GGA-PBEsol run on Ga3InPAs3 (No. 25), neutral P vacancy defect, 32-atom cell, from the pure elements finished: defect formation energy = 2.59 eV
r2SCAN+rVV10 run on SrIrRhO6 (P312), neutral H interstitial, 27-atom cell, from the pure elements (remark: doubtful: it includes the strain energy of another functional's geometry) finished: defect formation energy = -1.30 eV
r²SCAN run on Ti2Ba3S7 (No. 139), neutral Ba vacancy defect (12-fold site), 24-atom cell, from the pure elements (remark: doubtful: the cell's symmetry or starting geometry may have kept it from a lower structure) finished: defect formation energy = 7.57 eV
SevenNet-l3i5 (machine-learned potential) run on Al2GaN3 (No. 157), neutral Al vacancy defect (site 2 of 2), 36-atom cell, from the pure elements finished: defect formation energy = 9.41 eV
MACE-MPA-0 (machine-learned potential) run on alpha-NbO2 (I41/a), neutral O vacancy (site 4 of 4), 48-atom cell, O-rich finished: defect formation energy = 5.14 eV
SevenNet-0 (machine-learned potential) run on Zn2AuTi (No. 225), neutral Au-on-Zn antisite defect, 32-atom cell, from the pure elements finished: defect formation energy = -0.58 eV
r²SCAN run on Al6GaPAs6 (No. 160), neutral P-on-Al antisite defect (site 5 of 6), 42-atom cell, from the pure elements finished: defect formation energy = 3.20 eV
GGA-PBEsol run on Zn4Y3Sr (No. 123), neutral Zn-on-Sr antisite defect, 32-atom cell, from the pure elements finished: defect formation energy = 0.56 eV
r2SCAN+SOC run on Sn3Ge3Si8 (No. 160), neutral Ge vacancy defect (site 2 of 3), 42-atom cell, from the pure elements (remark: doubtful: it includes the strain energy of another functional's geometry) finished: defect formation energy = 1.77 eV
MACE-MPA-0 (machine-learned potential) run on SnSi15 (No. 156), neutral Si vacancy defect (site 8 of 15), 64-atom cell, Sn-rich (remark: doubtful: the cells may differ in a second way, such as a distortion that only some of them made, so their differences needn't come from the stated change) finished: defect formation energy = 2.88 eV
HSE run on Li2CoGeS4 (Pc), neutral Li-on-Ge antisite, 32-atom cell, from the pure elements (remark: doubtful: it includes the strain energy of another functional's geometry) finished: defect formation energy = 3.75 eV
GGA-PBEsol run on Al4Cu3Mn (No. 123), neutral Mn vacancy defect, 32-atom cell, from the pure elements finished: defect formation energy = 0.66 eV
r²SCAN run on aluminum oxide chloride, neutral Cl vacancy defect in a sheet, 24-atom cell, from the pure elements finished: defect formation energy = 3.93 eV
r2SCAN+D3(BJ)-ATM run on CdK4Br6 (No. 167), neutral interstitial K, 44-atom cell, from the pure elements (remark: doubtful: it includes the strain energy of another functional's geometry) finished: defect formation energy = 0.00 eV
GGA-PBEsol run on Pd6Y2P3 (No. 157), neutral Y-on-Pd antisite defect (3-fold site), 33-atom cell, from the pure elements finished: defect formation energy = 0.27 eV
r²SCAN run on Mn3Nb6O11 (No. 164), neutral O vacancy defect (next to 2 Mn and 2 Nb), 40-atom cell, from the pure elements (remark: not the ground state) finished: defect formation energy = 5.69 eV
OFR2 run on Al4Ta2Zr (No. 139), neutral Zr-on-Al antisite defect, 28-atom cell, from the pure elements (remark: doubtful: it includes the strain energy of another functional's geometry) finished: defect formation energy = 1.69 eV
SOGGA run on Cu9ZnGa2 (P4/mmm), neutral Zn-on-Cu antisite (site 1 of 4), 48-atom cell, from the pure elements (remark: doubtful: it includes the strain energy of another functional's geometry) finished: defect formation energy = -0.06 eV
HSE run on GaBNP, neutral N vacancy defect in a sheet, 32-atom cell, from the pure elements (remark: doubtful: it includes the strain energy of another functional's geometry) finished: defect formation energy = 3.65 eV
r²SCAN run on La2NiN2 (I4/mmm), neutral Ni vacancy, 25-atom cell, from the pure elements finished: defect formation energy = 1.32 eV
WC run on NbSc2LiO6 (No. 146), neutral Nb vacancy defect, 40-atom cell, from the pure elements (remark: doubtful: it includes the strain energy of another functional's geometry) finished: defect formation energy = 16.73 eV
PET-OMat-S (machine-learned potential) run on ZrPdAg (P63/mmc), neutral Ag-on-Pd antisite, 36-atom cell, from the pure elements (remark: doubtful: the cell's symmetry or starting geometry may have kept it from a lower structure) finished: defect formation energy = 1.26 eV
optB88-vdW run on Zr3Co4Ge2Si2 (Immm), neutral Si vacancy, 33-atom cell, from the pure elements (remark: doubtful: it includes the strain energy of another functional's geometry) finished: defect formation energy = 3.33 eV
HSE run on Pb8S5Se3 (No. 2), neutral S vacancy defect (site 1 of 3), 32-atom cell, from the pure elements (remark: doubtful: it includes the strain energy of another functional's geometry) finished: defect formation energy = 2.39 eV
GGA-PBEsol run on GaZnIr2 (No. 225), neutral Ir vacancy defect, 32-atom cell, from the pure elements (remark: doubtful) finished: defect formation energy = 0.92 eV
PET-MAD-S 1.6 (machine-learned potential) run on Ga4Pd3IrLa2 (No. 115), neutral interstitial Pd, 30-atom cell, from the pure elements finished: defect formation energy = 0.61 eV
r²SCAN run on ZnCu3Ca4 (No. 25), neutral interstitial C atom, 32-atom cell, from the pure elements finished: defect formation energy = 1.22 eV
GGA-PBEsol run on Al4Cu2AgIr (No. 156), neutral Al-on-Ir antisite defect, 32-atom cell, from the pure elements finished: defect formation energy = 3.06 eV
GGA-PBEsol run on Hf4Zr3N7 (C2/m), neutral N vacancy (site 4 of 4), 42-atom cell, from the pure elements finished: defect formation energy = 3.44 eV
GGA-PBEsol run on In5Rh6La (No. 65), neutral Rh vacancy defect (14-fold site), 36-atom cell, from the pure elements finished: defect formation energy = 0.74 eV
HSE run on Zn2HgSe2Te (No. 156), neutral Zn vacancy defect (next to 1 Se and 3 Te), 24-atom cell, from the pure elements (remark: doubtful: it includes the strain energy of another functional's geometry) finished: defect formation energy = 3.22 eV
r²SCAN run on NiIr2 (No. 62), neutral Ni vacancy defect, 24-atom cell, Ir-rich finished: defect formation energy = 1.81 eV